Task: estimate the DFT-HSE06 result for Fe2RaF7 in P-1.
Answer: calculated E_gap 1.16 eV

Task: estimate the DFT-r2SCAN result for Zn2CuIr in P4/mmm.
Answer: lightness in the CIE L*a*b* color space 74, CIELAB a* 0.00, b* coordinate in CIELAB colour space -2 and CIELAB chroma 2

Task: estimate the DFT-r2SCAN result for Mn5CrTa6 in Cmmm.
Answer: volume per atom 14.2 Å^3/atom

Q: What does DFT-r2SCAN give for Al3La2Si4 in Cmce?
A: The real part of the dielectric function at 633 nm is -0.72 and the Im(ε) at 633 nm is 35.